Simulation summary

With ωB97M-V//ωB97X-D3(BJ), we obtain for gas-phase protolytic ligand exchange between TiBr4 and CH3CH(CH3)OH forming Ti(CH3CH(CH3)O)Br3 and HBr (remark: this method missed its lab check on transition metals' reaction enthalpies) a molar Gibbs energy change on reaction at 200 °C and a pressure of 1 bar of -26.1 kJ/mol, a molar Gibbs energy change on reaction at 300 °C and a pressure of 1 bar of -24.2 kJ/mol and a molar Gibbs energy change on reaction at 400 °C and a pressure of 1 bar of -22.3 kJ/mol.